First-principles data

compound  symmetry  system  functional  remark  result
MgWIr2  Fm-3m  -  DFT-r2SCAN  -  mean atomic volume 15.1 A^3/atom
D022 TaNi3  I4/mmm  -  r2SCAN with the coupling to phonons  -  r2SCAN Sommerfeld coefficient 4.01 mJ/(mol K²)
GaInAg₂S₄  I-4, No. 82  -  DFT-HSE06  -  calculated E_g (direct) 1.86 eV
TiIn₂O₅  Pnma, No. 62  temperature: 300, grain: 20, mass of: In, mass: 45.0  Boltzmann equation in r2SCAN, with In's mass set to 45  -  mean phonon thermal conductivity κ_ph for 20 nm grains at room temperature from the Boltzmann transport equation with r2SCAN force constants and an altered mass for one atomic species 3.18 W/(m·K)
AlYC  Cmcm, No. 63  -  rev-vdW-DF2  -  E_form -0.31 eV atom⁻¹
VNiO₄  C2/c, No. 15  -  DFT-r2SCAN  -  mean atomic volume 11.0 A^3/atom
SnMg₃SrN₄  Cm, No. 8  -  r2SCANh  -  static relative permittivity 17.0
ScAs₃S₆  R-3, No. 148  -  r2SCAN+rVV10  -  net magnetization 0.00 μB per atom
IrMg₂Lu  Cmcm, No. 63  -  DFT-r2SCAN  -  net magnetization 0.00 μB per atom
MnGeO₃ ilmenite  -  -  r2SCAN+U  without scattering by spins  lattice thermal conductivity along the a axis at room temperature from the Boltzmann transport equation with r2SCAN+U 11.88 W/(m·K); lattice thermal conductivity along the b axis at room temperature (BTE, r2SCAN+U) 11.88 W/(m·K); lattice thermal conductivity along the c axis at room temperature (BTE, r2SCAN+U) 8.15 W/(m·K); phonon thermal conductivity κ_ph in the direction where it is highest, from the Boltzmann equation with r2SCAN+U at room temperature 11.88 W/(m·K); r2SCAN+U BTE mean phonon thermal conductivity at room temperature neglecting phonon-isotope scattering 10.72 W/(m·K)
ordered Cd₀.₇₅Zn₀.₂₅Se  P-43m, No. 215  temperature: 300  Boltzmann equation in the hybrid HSE06  -  average κ_L at room temperature (HSE06, BTE) 6.88 W/(m·K); lowest principal lattice thermal conductivity (LTC) at room temperature from an HSE06 phonon BTE calculation 6.88 W/(m·K); lattice thermal conductivity anisotropy ratio κ_max/κ_min at room temperature (BTE, HSE06) 1.00; avg. phonon linewidth/frequency (300 K, BTE, HSE06) 2.11 %
AlZr₃N  Pm-3m, No. 221  -  DFT-r2SCAN  -  E_form -0.96 eV atom⁻¹